Computed values

Task: estimate the revPBE result for tetragonal ordered Hf0.5Zr0.5N (space group P4/mmm).
Answer: N(E) within ~0.4 eV of EF 0.326 states/eV per atom and mixing energy relative to HfN and ZrN in the Fm-3m structure 1.724 meV/atom

Q: What does DFT (PBEsol) give for a neutral N vacancy (site 1 of 3) in Sc4InN5 (space group R-3m) (30-atom cell)?
A: The computed largest Eg near the Fermi energy is 0.598 eV and the computed E_gap (HOMO-LUMO) is 0.000 eV.

Task: estimate the hybrid DFT (HSE06) result for orthorhombic TiSnSrBaO6 (space group Pmm2).
Answer: computed energy gap 3.99 eV

Task: estimate the DFT (LDA) result for a (110) slab of tetragonal ordered Sc0.5Al0.5N (space group P4/mmm) (6.4 Å thin film).
Answer: computed energy gap 1.24 eV